Computed values

reaction MoF5* → MoF4* + F* on Si-terminated tetragonal MoSi2(112) precovered with 6.5 CH3 per nm², cell cross-section 1.24 nm^2 | harmonic transition-state theory on optB88-vdW//rev-vdW-DF2 (remark: the same calculation in rev-vdW-DF2 missed its lab check on clean surfaces' barriers; the surface itself rearranges; the layer rearranges into a higher form than its reference, and a lower one may exist; the layer has a lower arrangement that the search missed; the saddle has no imaginary mode on a rigid slab; may include a further rebuilding of the surface; may be too fast, as any rise to the separated fragments isn't counted) | log10 k_fwd (s⁻¹) at 200 °C: 9.3 | log10 k_fwd (s⁻¹) at 300 °C: 9.8 | log10 k_fwd (s⁻¹) at 400 °C: 10.2
the reaction NiCl2* + H* → NiCl* + HCl* on Ni(111) | harmonic transition-state theory on optB88-vdW//rev-vdW-DF2 (remark: the same calculation in rev-vdW-DF2 missed its lab check on barriers; the saddle is only one stage's, and another may be higher; DFT didn't follow the whole path) | log10 of the forward rate constant in s⁻¹ at 200 °C, per site at unit coverages: -4.4 | log10 of the forward rate constant in s⁻¹ at 300 °C, per site at unit coverages: -1.0 | log10 of the forward rate constant in s⁻¹ at 400 °C, per site at unit coverages: 1.4 | log10 of the reverse rate constant in s⁻¹ at 300 °C, per site at unit coverages: 12.4